LDA gives Hf3V4N7 (C2/m) a density of states within about 0.4 eV of the Fermi energy of 0.344 states/eV per atom.
rVV10 predicts that GeH$_{3}$BrClF (No. 62) has a minimum optical phonon frequency ω$_{min}$ at the Γ point (imaginary modes negative) of 16.10 cm^-1.
PBEsol+D3(BJ) predicts that SrHg2InBi (C2/m) (+2% biaxial strain in the (010) plane) has a density of states within about 0.2 eV of the Fermi energy of 0.306 states/eV per atom.
HSE06+D3 gives C20F14N4 (P-1) (at 3 GPa) a V/N of 10.8 A^3/atom.
PBEsol gives ordered AlP$_{0.625}$As$_{0.375}$ (No. 38) a compression modulus of 81 GPa.
HSE06 gives CaPb$_{2}$Br$_{6}$ (No. 166) (remark: doubtful) a hole effective mass m$_{h}$* harmonically averaged over directions of 1.241 mₑ.
SevenNet-l3i5 (machine-learned potential) gives Ca$_{3}$SeO$_{6}$ (No. 148) a ΔH$_{f}$ of -2.14 eV/atom.
LDA predicts that Si3C2Ge (Cm) (+0.75% biaxial strain in the (001) plane) has a density of states within about 0.4 eV of the Fermi energy of 0.138 states/eV per atom, an E$_{strain}$ of 1.294 meV atom⁻¹ and an average in-plane normal stress (+ tensile, − compressive) of 2.081 GPa.